Al₄C₂SeS (I4̄)
functional: HSE06
magnetic moment per atom: 0.00 μB per atom

Ge₂Te₃ (P3̄)
functional: r2SCANh
magnetic moment per atom: 0.00 μB per atom

KB6 (Pm-3m)
functional: r2SCAN
magnetic moment per atom: 0.00 μB per atom

GeSb₃S₆ (Cmc2₁)
functional: r2SCAN+rVV10
magnetic moment per atom: 0.00 μB per atom